DFT results

Crystal  Space group  Functional  Density ρ [g/cm3]  Decomposition energy ΔE_d (compound minus competing phases) [meV per atom]  Cohesive energy per atom [eV/atom]
monoclinic NaCaCrVO₄  P2/m  r2SCAN meta-GGA  4.41  53  5.32